With r2SCAN, from the optical spectrum, we obtain for Ge2 Sb1 Te2 [I4/mmm] a plasma frequency of the conduction electrons of 1.79 eV.
With PBE, from the optical spectrum, we obtain for ordered YHg<sub>0.5</sub>Zn<sub>1.5</sub> [P6/mmm] (wavelength: 633, thickness: 10) a plasma frequency of the conduction electrons of 4.70 eV.
With PBEsol, from the optical spectrum, we obtain for C1 In1 Th3 [Pm-3m] (wavelength: 485, thickness: 10) a plasma frequency of the conduction electrons of 4.32 eV.
With r2SCAN, from the optical spectrum, we obtain for Cu1 Li1 Sb1 [F-43m] a plasma frequency of the conduction electrons of 6.67 eV.
With r2SCAN, from the optical spectrum, we obtain for Ge2 Mg1 Y2 [P4/mbm] a plasma frequency of the conduction electrons of 2.69 eV.
Calculations on Mg3 Sr1 Tl1 [P4/nmm] (wavelength: 300, thickness: 10) with PBEsol, from the optical spectrum yield a plasma frequency of the conduction electrons of 3.48 eV.
Calculations on Ac2 Ca1 Te3 [Immm] with r2SCAN+rVV10, from the optical spectrum yield a plasma frequency of the conduction electrons of 3.93 eV.
Calculations on Cu1 Sb2 [Pa-3] with r2SCAN, from the optical spectrum yield a plasma frequency of the conduction electrons of 5.24 eV.
With PBE, from the optical spectrum, we obtain for ScMgCu4 [F-43m] (wavelength: 633, thickness: 10) a plasma frequency of the conduction electrons of 4.57 eV.
Calculations on B7 F6 Y6 [C2/m] with r2SCAN+rVV10, from the optical spectrum yield a plasma frequency of the conduction electrons of 1.99 eV.
Calculations on Ca2 Cd1 Pt1 [Fm-3m] with r2SCAN, from the optical spectrum yield a plasma frequency of the conduction electrons of 6.34 eV.
Calculations on TiTeSe [P2/m] with r2SCAN, from the optical spectrum yield a plasma frequency of the conduction electrons of 1.50 eV.